- 3C-SiC:Al ([Al] = 10^19.2 cm⁻³, growth temperature 1600 °C, anion share 1): r²SCAN log10 of the free hole concentration p in cm⁻³ 19.08, acceptor ionization energy 0.0839 eV, supersaturation Δμ -0.557 eV
- WS2 grown in a hydrogen ambient (10^−3 bar, 850 °C, anion share 0.8) with Nb at a doping level of 10^20.5 cm⁻³ and given a post-growth anneal at 775 °C: r²SCAN (remark: hydrogen from H2 or its compound with the anion, whichever gives it the lower chemical potential) log10 of the free hole concentration p in cm⁻³ 20.50, base-10 logarithm of the equilibrium solubility in cm⁻³ 20.71, supersaturation Δμ -0.137 eV